DFT results

tetragonal Nb$_{4}$VRu (No. 123), Pd$_{Ru}$, 1 in 4 by AM05 (remark: doubtful: it includes the strain energy of another functional's geometry) -> substitution energy E$_{sub}$ 0.58 eV
monoclinic CdGa$_{4}$Sb$_{4}$Se (No. 8), Te$_{Sb}$ (site 2 of 4), 1 in 12 by r2SCAN+SOC (remark: doubtful: it includes the strain energy of another functional's geometry) -> substitution energy E$_{sub}$ 0.45 eV
TiAl2 (Cmmm), Co substituting for Al (site 3 of 3), 1 in 24 by hybrid DFT (HSE06) -> substitution energy E$_{sub}$ 1.29 eV
monoclinic TiMo$_{3}$S$_{2}$Te$_{6}$ (No. 6), substitutional vanadium on the Mo site (next to 2 S and 4 Te), 1 in 6 by rVV10 -> substitution energy E$_{sub}$ -0.11 eV
beta-PbO2 (P42/mnm), Re substituting for Pb, 1 in 8 by MS0 (remark: doubtful: it includes the strain energy of another functional's geometry) -> substitution energy E$_{sub}$ -2.96 eV
orthorhombic Cs$_{2}$TlSb (No. 44), As$_{Sb}$, 1 in 9 by DFT-PBEsol -> substitution energy E$_{sub}$ 0.14 eV
rhombohedral Y$_{5}$Zr$_{3}$N$_{8}$ (No. 166), Bi$_{Zr}$, 1 in 6 by DFT (LDA) (remark: doubtful: it includes the strain energy of another functional's geometry) -> substitution energy E$_{sub}$ 6.73 eV
triclinic bismuth tetratitanate (No. 2), Se$_{O}$ (site 5 of 6), 1 in 22 by DFT (LDA) (remark: doubtful: it includes the strain energy of another functional's geometry) -> substitution energy E$_{sub}$ 6.21 eV
orthorhombic GaAl$_{5}$P$_{3}$Sb$_{3}$ (No. 25), N$_{P}$ (site 2 of 2), 1 in 6 by r2SCAN+rVV10 (remark: doubtful: it includes the strain energy of another functional's geometry) -> substitution energy E$_{sub}$ 0.16 eV
rhombohedral Ga$_{2}$Al$_{4}$As$_{5}$Sb (No. 146), Zn$_{Ga}$ (next to 4 As), 1 in 8 by DFT (r2SCAN) -> substitution energy E$_{sub}$ 0.78 eV
Cd5ZnSe5Te (Pmm2), Sb substituting for Cd (site 5 of 5), 1 in 10 by SevenNet-l3i5+D3(BJ) (machine-learned potential) -> substitution energy E$_{sub}$ 1.69 eV
L12 TiPd$_{3}$, Sc$_{Ti}$, 1 in 8 by MS-PBEl (remark: doubtful: it includes the strain energy of another functional's geometry) -> substitution energy E$_{sub}$ -1.10 eV
rhombohedral Y$_{3}$AlO (No. 166), Sn$_{Al}$, 1 in 7 by DFT-PBEsol -> substitution energy E$_{sub}$ -0.70 eV
SrPtAgGa2 (Cmme), Li substituting for Ag, 1 in 6 by DFT-PBEsol -> substitution energy E$_{sub}$ 0.07 eV
dinickel orthosilicate spinel, Ti$_{Si}$, 1 in 4 by DFT (r2SCAN) -> substitution energy E$_{sub}$ -0.97 eV
rhombohedral TaMoS$_{4}$ (No. 160), Bi$_{Ta}$, 1 in 4 by rVV10 -> substitution energy E$_{sub}$ 5.01 eV
A15 Mo$_{3}$Al, Li$_{Mo}$, 1 in 24 by DFT-PBEsol -> substitution energy E$_{sub}$ 2.07 eV
rhombohedral Sr$_{3}$Bi$_{2}$Se$_{6}$ (No. 166), Ge$_{Bi}$, 1 in 6 by HSE06+D3(BJ) (remark: doubtful: it includes the strain energy of another functional's geometry) -> substitution energy E$_{sub}$ 1.26 eV
triclinic In$_{6}$NP$_{2}$As$_{3}$ (No. 1), Sn$_{As}$ (site 1 of 3), 1 in 12 by rev-vdW-DF2 (remark: doubtful: it includes the strain energy of another functional's geometry) -> substitution energy E$_{sub}$ 1.52 eV
monoclinic ordered MgSnP$_{1.5}$As$_{0.5}$ (No. 5), In$_{Mg}$, 1 in 12 by DFT-PBEsol (remark: doubtful) -> substitution energy E$_{sub}$ 1.21 eV
β-MoGe2 (I4/mmm), W substituting for Ge, 1 in 18 by DFT-PBEsol -> substitution energy E$_{sub}$ 2.67 eV
L12 PtNi3 (Pm-3m), Ca substituting for Pt, 1 in 8 by MACE-MPA-0 (machine-learned potential) -> substitution energy E$_{sub}$ 1.20 eV
Cu2GaAlTe4 (I-42m), Zn substituting for Cu, 1 in 8 by hybrid DFT (HSE06) (remark: doubtful: it includes the strain energy of another functional's geometry) -> substitution energy E$_{sub}$ 0.54 eV
triclinic Al$_{3}$NPAs (No. 1), Si$_{P}$ (site 2 of 2), 1 in 8 by hybrid DFT (HSE06) (remark: doubtful: it includes the strain energy of another functional's geometry) -> substitution energy E$_{sub}$ 2.67 eV